Li2MnAsO6 in C2 by r2SCAN+U -> magnetic moment 0.20 Bohr magnetons per atom
RuGe in Pnma by r2SCAN -> ruthenium 4d density of states at the Fermi energy per eV per ruthenium atom 1.24, germanium 4s density of states at the Fermi energy per eV per germanium atom 0.030, germanium 4p density of states at the Fermi energy per eV per germanium atom 0.20
AlLiCs2H6 in P-3m1 by r2SCAN -> average Bader volume of Cs 37.2 Å3, average Bader volume of Li 3.5 Å3, average Bader volume of Al 4.6 Å3, average Bader volume of H 13.3 Å3
Rh3MgLa2P4 in P-4m2 by r2SCAN -> ε2^inter(0.5 eV) 43, ε2^inter(0.75 eV) 23, ε2^inter(1 eV) 24, ε2^inter(1.25 eV) 20, ε2^inter(1.5 eV) 13, ε2^inter(2 eV) 11
Sn6Ni4Y in I-42m by r2SCAN -> reflectivity at 450 nm 53 %, reflectivity at 550 nm 56 %, reflectivity at 633 nm 55 %, reflectivity at 650 nm 54 %
HfZrMoZn in P4mm by r2SCAN -> average Bader volume of Hf 15.8 Å3, average Bader volume of Zr 15.7 Å3, average Bader volume of Mo 22.3 Å3, average Bader volume of Zn 19.9 Å3
KMnF3 in Pnma by r2SCAN+U -> magnitude of the Mn quadrupole coupling constant 1.37 MHz, highest NQR transition frequency for Mn 0.375 MHz
CuAg2CaF6 in P2_1/c by r2SCAN -> effective valence band density of states (300 K) 7.8e+20 cm⁻³, separation of the two highest valence bands in the VBM spin channel 0.00 eV, energy distance to the opposite-spin VBM 0.35 eV